Calculated properties

formula, case, functional, remark, stable charge across the gap of In0.5Ga0.5As [e]
interfacial O-vacancy–2F complex at the Al2O3/In0.5Ga0.5As(001) interface with As termination, "1.0 Å into amorphous Al2O3 from interface 1, the upper As-terminated In0.5Ga0.5As(001) face against Al2O3", DFT-r2SCAN, one site in one model; shallow levels aren't counted, 0.00
interstitial hydrogen close to the interface between pseudomorphic In0.5Ga0.5As and InP(001), "3.4 Å into the InP layer from interface 1, coordination 1 P (q = +1) and 1 In (q = -1)", DFT-HSE06, one site in one model; shallow levels aren't counted; its depth differs with its charge, 1